Calculated properties

Task: estimate the DFT (r2SCAN) result for amorphous Si₀.₅₄Na₀.₂₈B₀.₁₈O₁.₄₉ (remark: a learned potential made the glass).
Answer: static relative permittivity ε_r 5.24

Task: estimate the DFT (r2SCAN) result for amorphous Zr₀.₉₅Sr₀.₀₅Ox (remark: a learned potential made the glass).
Answer: static relative permittivity ε_r 22.3

Q: What does DFT (r2SCAN) give for amorphous indium zinc oxide (Zn/(In+Zn) = 0.19) (remark: a learned potential made the glass)?
A: The static relative permittivity ε_r is 15.8.

Task: estimate the DFT (r2SCAN) result for amorphous SnInOx (Sn:In = 53:47) (remark: a learned potential made the glass).
Answer: static relative permittivity ε_r 14.8

Q: What does DFT (r2SCAN) give for amorphous Si₀.₄₂S₀.₃₆As₀.₂₂ (remark: a learned potential made the glass)?
A: The static relative permittivity ε_r is 8.24.

Q: What does DFT (r2SCAN) give for amorphous B37H30N25C8 at 2.038 g/cm³ (remark: a learned potential made the glass)?
A: The static relative permittivity ε_r is 6.11.

Q: What does DFT (r2SCAN) give for amorphous Zn₀.₇₅Si₀.₂₅O₁.₂₅ (remark: a learned potential made the glass)?
A: The static relative permittivity ε_r is 10.3.

Task: estimate the DFT (r2SCAN) result for amorphous Zn80Al20 oxide (remark: a learned potential made the glass).
Answer: static relative permittivity ε_r 10.8

Task: estimate the DFT (r2SCAN) result for amorphous hafnium lanthanum silicon oxynitride (Hf₀.₅La₀.₃₉Si₀.₁₁O₀.₇₇₅N₀.₆₈₇) (remark: a learned potential made the glass).
Answer: static relative permittivity ε_r 23.4

Task: estimate the DFT (r2SCAN) result for amorphous Hf₀.₅₃Al₀.₂₇Zr₀.₂O₁.₈₆ (remark: a learned potential made the glass).
Answer: static relative permittivity ε_r 17.4

Q: What does DFT (r2SCAN) give for amorphous Sn₀.₆₆Ga₀.₁₉Zr₀.₁₅O₁.₉ (remark: a learned potential made the glass)?
A: The static relative permittivity ε_r is 16.7.

Task: estimate the DFT (r2SCAN) result for amorphous silicon boron aluminum oxynitride (Si₀.₆₃B₀.₂₉Al₀.₀₈O₀.₅₁₁N₀.₈₇) (remark: a learned potential made the glass).
Answer: static relative permittivity ε_r 6.64

Task: estimate the DFT (r2SCAN) result for amorphous Al₀.₆₂Zr₀.₂₁La₀.₁₇O₁.₆ (remark: a learned potential made the glass).
Answer: static relative permittivity ε_r 15.0

Task: estimate the DFT (r2SCAN) result for amorphous Si₀.₅₉Ba₀.₂₈Mg₀.₁₃O₁.₅₉ (remark: a learned potential made the glass).
Answer: static relative permittivity ε_r 8.36

Q: What does DFT (r2SCAN) give for amorphous InSnZnOx (In:Sn:Zn = 38:38:24) (remark: a learned potential made the glass)?
A: The static relative permittivity ε_r is 15.3.

Task: estimate the DFT (r2SCAN) result for amorphous Hf₀.₇₄La₀.₁₈Si₀.₀₈O₁.₉₁ (remark: a learned potential made the glass).
Answer: static relative permittivity ε_r 19.1